- TaNbP2 in Cm: MACE-MPA-0 (machine-learned potential) volume 15 Å³/atom
- GaB3As2Sb2 in P3m1: DFT (PBEsol) density of states within about 0.2 eV of the Fermi level 0.065 states/eV per atom
- CsMnCl3 in R-3m: WC (remark: not the ground state) largest spin moment on one atom 4.321 μB
- BaSrZr2O6 in Amm2: AM05 mean electron effective mass 0.53 m_e
- InAlN2 in P3m1, [0001] axis strained uniaxially by +3%: DFT (PBE) (remark: doubtful) static dielectric constant 12
- TaNbO5 in Pm, +2% strain along [001], no Poisson relaxation: DFT (LDA) (remark: doubtful) calculated band gap 2.0 eV
- VW3Ge4Si4 in Imm2: TPSS volume 14 Å³/atom
- PbGeSiO6 in P2: DFT (PBEsol) mean electron effective mass 0.75 m_e
- Zn2SSe in P3m1, P3m1 configuration, 25% heteroatomic pairs: DFT (PBE) energy relative to the P63mc order -0.242 meV/atom
- Ni3Al4 in C2/m: DFT (PBEsol) formation energy -0.4 eV/atom
- WMoO6 in P4mm, (001) biaxial strain, ε = +0.75%: DFT (PBE) (remark: doubtful) shortest distance from O to its first shell of neighbours 1.717 Å
- Co2NiCu in Pmm2, -3.6% biaxial strain in the (001) plane: DFT (r2SCAN) net magnetic moment 1.1 μB/atom
- Ga3AlP3Sb in P3m1, (10-10) biaxial strain, ε = -1.5%: DFT (PBEsol) energy relative to the unstrained cell 4.601 meV/atom, mean in-plane stress, positive in tension -2.302 GPa
- BaSc2HfO6 in R32: MACE-MPA-0 (machine-learned potential) (remark: without LO-TO splitting) highest zone-center phonon frequency 709 cm-1
- Al2WMo in C2/m, (001) biaxial strain, ε = -1%: DFT (r2SCAN) volume 15 Å³/atom
- TlGaSeTe in P-6m2, -1.5% biaxial strain in the (0001) plane: PBE+D3(BJ) energy relative to the unstrained cell 3.229 meV/atom, mean in-plane stress, positive in tension -1.128 GPa